{"compound": "ZrRhAl5", "space_group": "P4/mmm, tetragonal", "system": "neutral rhodium on the zirconium site, 28-atom simulation cell", "method": "LDA", "density of states within about 0.4 eV of the Fermi energy [states/eV per atom]": 0.313}